First-principles data

Task: estimate the transition-state theory on optB88-vdW//r2SCAN+rVV10 result for the reaction O-[C3H9Si]* + Ru(EtCp)2 → O-Ru(EtCp)* + [C3H9Si]EtCp (Ru(EtCp)2 = bis(ethylcyclopentadienyl)ruthenium) at a full inhibitor layer of (diethylamino)trimethylsilane (bound by SiMe3(NEt2) + H* → SiC3H9* + C4H11N; 2.8 per nm²), less one molecule per cell, on amorphous SiO2 with 4.1 OH per nm² (1.45 nm² cell, gas at 10 Pa) (remark: not checked against measurements; a higher saddle may lie on the way; from a constrained structure, not a true saddle; one patch of a glass that a learned potential made; the slab has a lower form; with estimated vibrations).
Answer: common logarithm of the net per-site reaction rate in s⁻¹ at 150 °C, competition from other reactions ignored -37.9, common logarithm of the net per-site reaction rate in s⁻¹ at 250 °C, competition from other reactions ignored -31.3 and common logarithm of the net per-site reaction rate in s⁻¹ at 350 °C, competition from other reactions ignored -26.8

Task: estimate the transition-state theory on r2SCAN+rVV10 result for the reaction pyrrole → C4H4N* + H* (by C-H scission, on the surface's metal atoms) on bare TiN(100) (1.16 nm² cell, gas at 10 Pa) (remark: this method missed its lab check on sticking probabilities; assumes that the H is carried off; with estimated vibrations).
Answer: common logarithm of the net per-site reaction rate in s⁻¹ at 150 °C, competition from other reactions ignored -8.1, common logarithm of the net per-site reaction rate in s⁻¹ at 250 °C, competition from other reactions ignored -6.4, common logarithm of the net per-site reaction rate in s⁻¹ at 350 °C, competition from other reactions ignored -5.2 and common logarithm of the net per-site reaction rate in s⁻¹ at 450 °C, competition from other reactions ignored -4.4

Q: What does transition-state theory on rev-vdW-DF2//r2SCAN+rVV10 give for the reaction [C2H3O2]* + Ru(tmm)(CO)3 → [C2H3O2]Ru(tmm)(CO)2* + CO (Ru(tmm)(CO)3 = tricarbonyl(trimethylenemethane)ruthenium) at a full inhibitor layer of acetic acid (bound by AcOH → C2H3O2* + H*; 3.2 per nm²), less one molecule per cell, on clean (001) surface of C54-TiSi₂ (1.57 nm² supercell, gas pressure 10 Pa) (remark: not checked against measurements; an unconfirmed saddle; its electronic state is in doubt; the slab has a lower form; with estimated vibrations)?
A: The common logarithm of the net per-site reaction rate in s⁻¹ at 150 °C, competition from other reactions ignored is -10.2, the common logarithm of the net per-site reaction rate in s⁻¹ at 250 °C, competition from other reactions ignored is -8.7 and the common logarithm of the net per-site reaction rate in s⁻¹ at 350 °C, competition from other reactions ignored is -7.7.

Q: What does transition-state theory on optB88-vdW//r2SCAN+rVV10 give for the reaction MoOF3* + H2 → MoHOF2* + HF on β-Si3N4(0001) with 6.0 OH and 6.0 NH per nm², carrying the product of O-H* + MoOF4 → O-MoOF3* + HF (1.50 nm² supercell, gas pressure 10 Pa) (remark: not checked against measurements; the precursor's own reaction is doubtful; the slab has a lower form)?
A: The common logarithm of the net per-site reaction rate in s⁻¹ at 150 °C, competition from other reactions ignored is -15.8, the common logarithm of the net per-site reaction rate in s⁻¹ at 250 °C, competition from other reactions ignored is -12.3, the common logarithm of the net per-site reaction rate in s⁻¹ at 350 °C, competition from other reactions ignored is -10.0 and the common logarithm of the net per-site reaction rate in s⁻¹ at 450 °C, competition from other reactions ignored is -8.2.

Q: What does transition-state theory on r2SCAN+rVV10 give for the reaction Mo(cht)(CO)3 → Mo(cht)(CO)2* + CO* (Mo(cht)(CO)3 = tricarbonyl(cycloheptatriene)molybdenum) at a full inhibitor layer of 3-hexyne (bound by hexyne → C6H9* + ½ H2; 3.3 per nm²) on bare Mo(110) (1.54 nm² cell, gas at 10 Pa) (remark: not checked against measurements; a spectator ligand has slipped on or left its metal; an unconfirmed saddle; with estimated vibrations)?
A: The common logarithm of the net per-site reaction rate in s⁻¹ at 150 °C, competition from other reactions ignored is -21.1, the common logarithm of the net per-site reaction rate in s⁻¹ at 250 °C, competition from other reactions ignored is -17.9 and the common logarithm of the net per-site reaction rate in s⁻¹ at 350 °C, competition from other reactions ignored is -15.7.

Q: What does transition-state theory on optB88-vdW//r2SCAN+rVV10 give for the reaction [C4H10O3P]H* + Hf(OtBu)4 → [C4H10O3P]Hf(OtBu)3* + tBuOH (Hf(OtBu)4 = tetrakis(tert-butoxo)hafnium) at a full inhibitor layer of butylphosphonic acid (bound by BuPO3H2 → PC4H10O3* + ½ H2; 5.4 per nm²), less one molecule per cell, on W (110), bare (1.48 nm² supercell, gas pressure 10 Pa) (remark: not checked against measurements; a higher saddle may lie on the way; a product has no bond to the surface, and might desorb; an inhibitor lifts off the surface, over an unknown barrier; an unconfirmed saddle; the reference layer relaxed to a lower form; with estimated vibrations)?
A: The common logarithm of the net per-site reaction rate in s⁻¹ at 150 °C, competition from other reactions ignored is -4.6, the common logarithm of the net per-site reaction rate in s⁻¹ at 250 °C, competition from other reactions ignored is -5.1 and the common logarithm of the net per-site reaction rate in s⁻¹ at 350 °C, competition from other reactions ignored is -5.4.

Task: estimate the transition-state theory on r2SCAN+rVV10 result for the reaction O-[C6H11]* + HfCl4 → O-HfCl3* + [C6H11]Cl at a full inhibitor layer of 3-hexyne (bound by hexyne + H* → C6H11*; 2.7 per nm²), less one molecule per cell, on amorphous TiO₂ film surface with an areal OH density of 4.1/nm² (1.46 nm² supercell, gas pressure 10 Pa) (remark: not checked against measurements; from a constrained structure, not a true saddle; one patch of a glass that a learned potential made; the separated products may be too high; with estimated vibrations).
Answer: common logarithm of the net per-site reaction rate in s⁻¹ at 150 °C, competition from other reactions ignored -12.7, common logarithm of the net per-site reaction rate in s⁻¹ at 250 °C, competition from other reactions ignored -7.8 and common logarithm of the net per-site reaction rate in s⁻¹ at 350 °C, competition from other reactions ignored -4.4

Q: What does transition-state theory on rev-vdW-DF2//r2SCAN+rVV10 give for the reaction Hthd → thd* + H* (by O-H scission; Hthd = 2,2,6,6-tetramethyl-3,5-heptanedione (enol)) on amorphous HfO₂ film surface with an areal OH density of 6.7/nm² (2.39 nm² supercell, gas pressure 10 Pa) (remark: this method missed its lab check on sticking probabilities; a lower path may exist; an unconfirmed saddle; one patch of a glass that a learned potential made; other bonds change too; the product can fall back, so it assumes a further step that takes 1 s; with estimated vibrations)?
A: The common logarithm of the net per-site reaction rate in s⁻¹ at 150 °C, competition from other reactions ignored is 0.6, the common logarithm of the net per-site reaction rate in s⁻¹ at 250 °C, competition from other reactions ignored is -1.8, the common logarithm of the net per-site reaction rate in s⁻¹ at 350 °C, competition from other reactions ignored is -3.9 and the common logarithm of the net per-site reaction rate in s⁻¹ at 450 °C, competition from other reactions ignored is -5.4.

Task: estimate the transition-state theory on r2SCAN+rVV10 result for the reaction [C2F3O2]* + HfCp(NMe2)3 → NMe2* + [C2F3O2]Hf(C5H5)(NMe2)2* (HfCp(NMe2)3 = (cyclopentadienyl)tris(dimethylamido)hafnium) at a full inhibitor layer of CF3COOH (bound by CF3COOH → C2O2F3* + ½ H2; 6.1 per nm²), less one molecule per cell, on Cu (111), bare (1.48 nm² supercell, gas pressure 10 Pa) (remark: not checked against measurements; from a constrained structure, not a true saddle; the adsorbed precursor is ionized, so this holds only at about one per cell; with estimated vibrations).
Answer: common logarithm of the net per-site reaction rate in s⁻¹ at 150 °C, competition from other reactions ignored -12.5, common logarithm of the net per-site reaction rate in s⁻¹ at 250 °C, competition from other reactions ignored -10.7 and common logarithm of the net per-site reaction rate in s⁻¹ at 350 °C, competition from other reactions ignored -9.3

Task: estimate the transition-state theory on optB88-vdW//r2SCAN+rVV10 result for the reaction Hf(MeCp)2Me(OMe) → Hf(MeCp)2(OMe)* + Me* (Hf(MeCp)2Me(OMe) = methoxo(methyl)bis(methylcyclopentadienyl)hafnium) at a full inhibitor layer of trimethoxy(propyl)silane (bound by Si(nPr)(OMe)3 → SiC6H15O3* + ½ H2; 1.9 per nm²) on bare Ru(0001) (1.57 nm² cell, gas at 10 Pa) (remark: not checked against measurements; a product has no bond to the surface, and might desorb; an unconfirmed saddle; the product can fall back, so it assumes a further step that takes 1 s; with estimated vibrations).
Answer: common logarithm of the net per-site reaction rate in s⁻¹ at 150 °C, competition from other reactions ignored -19.6, common logarithm of the net per-site reaction rate in s⁻¹ at 250 °C, competition from other reactions ignored -19.0 and common logarithm of the net per-site reaction rate in s⁻¹ at 350 °C, competition from other reactions ignored -18.8

Task: estimate the transition-state theory on optB88-vdW//r2SCAN+rVV10 result for the reaction AsH3 → AsH2* + H* (opening one of the surface's Si-Ge bonds) on (2×1)-reconstructed Si₀.₅Ge₀.₅(100) with each dimer atom capped by one H (1.22 nm² supercell, gas pressure 10 Pa) (remark: r2SCAN+rVV10 missed its lab check on sticking probabilities; one random arrangement of the alloy).
Answer: common logarithm of the net per-site reaction rate in s⁻¹ at 150 °C, competition from other reactions ignored -16.8, common logarithm of the net per-site reaction rate in s⁻¹ at 250 °C, competition from other reactions ignored -13.4, common logarithm of the net per-site reaction rate in s⁻¹ at 350 °C, competition from other reactions ignored -11.0 and common logarithm of the net per-site reaction rate in s⁻¹ at 450 °C, competition from other reactions ignored -9.3

Task: estimate the transition-state theory on optB88-vdW//r2SCAN+rVV10 result for the reaction O-H* + Ru(EtCp)2 → O-Ru(EtCp)* + EtCpH (Ru(EtCp)2 = bis(ethylcyclopentadienyl)ruthenium) on amorphous MoO₃ with 4.1 × 10¹⁴ OH/cm² (model of Mo native oxide) (1.46 nm² supercell, gas pressure 10 Pa) (remark: r2SCAN+rVV10 missed its lab check on sticking probabilities; an electron probably moves on adsorption; its electronic state is in doubt; one patch of a glass that a learned potential made; the adsorbed molecule is an ion).
Answer: common logarithm of the net per-site reaction rate in s⁻¹ at 150 °C, competition from other reactions ignored -4.5, common logarithm of the net per-site reaction rate in s⁻¹ at 250 °C, competition from other reactions ignored -0.7, common logarithm of the net per-site reaction rate in s⁻¹ at 350 °C, competition from other reactions ignored 0.8 and common logarithm of the net per-site reaction rate in s⁻¹ at 450 °C, competition from other reactions ignored 0.7

Task: estimate the transition-state theory on optB88-vdW//r2SCAN+rVV10 result for the reaction [C2H5S2]* + MoO2Cl2 → Cl* + [C2H5S2]MoO2Cl at a full inhibitor layer of 1,2-ethanedithiol (bound by ethanedithiol + OH* → C2H5S2* + H2O; 2.7 per nm²) on amorphous Al2O3 with 7.2 OH per nm² (1.11 nm² cell, gas at 10 Pa) (remark: not checked against measurements; an unconfirmed saddle; in the adsorbed product the ligand only bridges to the surface; one patch of a glass that a learned potential made; the separated products may be too high; the slab has a lower form; with estimated vibrations).
Answer: common logarithm of the net per-site reaction rate in s⁻¹ at 250 °C, competition from other reactions ignored 3.5, common logarithm of the net per-site reaction rate in s⁻¹ at 400 °C, competition from other reactions ignored 2.5 and common logarithm of the net per-site reaction rate in s⁻¹ at 550 °C, competition from other reactions ignored 1.8

Task: estimate the transition-state theory on optB88-vdW//r2SCAN+rVV10 result for the reaction O-H* + MoO2Cl2 → O-MoO2Cl* + HCl at a full inhibitor layer of acetylacetone (enol) (bound by Hacac + OH* → C5H7O2* + H2O; 3.0 per nm²) on m-ZrO₂(1̄11) hydroxylated with 4.5 bridging OH nm⁻² (1.33 nm² supercell, gas pressure 10 Pa) (remark: not checked against measurements; with estimated vibrations).
Answer: common logarithm of the net per-site reaction rate in s⁻¹ at 250 °C, competition from other reactions ignored -5.0, common logarithm of the net per-site reaction rate in s⁻¹ at 400 °C, competition from other reactions ignored -4.2 and common logarithm of the net per-site reaction rate in s⁻¹ at 550 °C, competition from other reactions ignored -3.7

Q: What does transition-state theory on HSE06-D3(BJ)//r2SCAN+rVV10 give for the reaction [C4H9S]* + Ru(EtCp)2 → EtCp* + [C4H9S]Ru(EtCp) (Ru(EtCp)2 = bis(ethylcyclopentadienyl)ruthenium) at a full inhibitor layer of butanethiol (bound by BuSH + OH* → C4H9S* + H2O; 5.2 per nm²) on amorphous InGaZnO₄ film surface with an areal OH density of 6.9/nm² (1.16 nm² supercell, gas pressure 10 Pa) (remark: not checked against measurements; from a constrained structure, not a true saddle; one patch of a glass that a learned potential made; the final products' energy is unknown; the slab has a lower form; with estimated vibrations)?
A: The common logarithm of the net per-site reaction rate in s⁻¹ at 150 °C, competition from other reactions ignored is -40.8, the common logarithm of the net per-site reaction rate in s⁻¹ at 250 °C, competition from other reactions ignored is -33.3 and the common logarithm of the net per-site reaction rate in s⁻¹ at 350 °C, competition from other reactions ignored is -28.2.

Task: estimate the transition-state theory on ωB97M-V//r2SCAN+rVV10 result for the reaction Si-H* + Si2Cl6 → Si-Si(SiCl3)Cl2* + HCl on 2×1-reconstructed Si(100) with both atoms of each dimer terminated by one H apiece (1.18 nm² supercell, gas pressure 10 Pa) (remark: r2SCAN+rVV10 missed its lab check on sticking probabilities; with estimated vibrations).
Answer: common logarithm of the net per-site reaction rate in s⁻¹ at 150 °C, competition from other reactions ignored -18.2, common logarithm of the net per-site reaction rate in s⁻¹ at 250 °C, competition from other reactions ignored -14.9, common logarithm of the net per-site reaction rate in s⁻¹ at 350 °C, competition from other reactions ignored -12.6 and common logarithm of the net per-site reaction rate in s⁻¹ at 450 °C, competition from other reactions ignored -10.9